Simulation summary

Crystal, Case, Theory, Remark, Result
"near-interfacial V_O in an amorphous HfO₂/SiO₂ bilayer, both layers amorphous", "0.6 Å into the amorphous HfO2 from interface 2, total charge 0, reaction: the O vacancy + H2 → 2 H on its cations", r2SCAN+rVV10, one path at one site in one model; not checked against measurements, "EIS relative to neutral site + H₂(g) 0.79 eV; transition-state energy relative to the isolated neutral site and gas-phase H₂ 1.15 eV; EFS − E(site⁰) − E(H₂, gas) -0.88 eV"
an O vacancy near the interface of amorphous SiO2 on β-Ga2O3(-201), "6.1 Å into the β-Ga2O3 from interface 1, total charge 0, reaction: the O vacancy + H2 → 2 H on its cations", RPBE, one path at one site in one model; the H2 is bound to the site; the start is hardly a minimum; not checked against measurements, EIS relative to neutral site + H₂(g) 2.24 eV